Calculated properties

We ran WC on LaNiCu2 (R-3m) and found that its E_f is -0.08 eV/atom. When ScAgSe₂ (P2/m) is calculated with r2SCAN, the hole conductivity effective mass (directional harmonic mean) is 0.316 m_0. When GaAl₄As₂N₃ (C2) is calculated with PET-OMAD-S (machine-learned potential), the E_f is -0.73 eV/atom. We ran r2SCAN on ReFeNi (P3m1) (remark: not the ground state; doubtful) and found that its E_f is 0.17 eV/atom. We ran HSE06 on In6P3NSb2 (P3m1) and found that its V/N is 26.7 Å3/atom. When Cs₂SrSe₂O₈ (R-3m) is calculated with MS1, the V/N is 18.7 Å3/atom. We ran LAK on WAlC2 (P3m1) and found that its E_f is 0.25 eV/atom. We ran PBEsol on Ta2WMoAs4 (Amm2) (on the lattice of Ta2WMoP4) and found that its electrical resistivity at 300 K is 13.6 μΩ cm.